half-Heusler ZrNiBi / PET-OMat-S (machine-learned potential) / E_form -0.3 eV atom⁻¹
BaMg2S3 (No. 71), (010)-oriented surface, slab thickness = 7.7 Å / DFT-r2SCAN / E_vac − E_CBM 2.7 eV
Y2H2ClI3 (P3m1), neutral H interstitial, 32-atom cell / r²SCAN+D3(BJ) / total magnetization of the cell 1 μB / maximum atom-resolved spin moment 0.095 μB
TaNbW2S8 (No. 156), neutral vacant W site (site 1 of 2), 36-atom supercell / HISS / mean density of states in a window of roughly ±0.4 eV centred on EF 0.299 states/eV per atom
Ag2HgSnSTe3 (No. 8) / DFT-r2SCAN / volume 31 Å³/atom
Ti3FeN (Cmcm) / DFT-PBEsol / mean density of states in a window of roughly ±0.4 eV centred on EF 0.765 states/eV per atom
SrCuAs (P-6m2), (11-20) surface, 8.3 Å film / DFT (LDA) / computed direct band gap 0.297 eV
Y2Au4ZnGa3 (No. 115), neutral vacant Ga site (5-fold site), pure-element reservoirs, 30-atom supercell / BEEF-vdW (remark: doubtful: it includes the strain energy of another functional's geometry) / formation energy 0.2 eV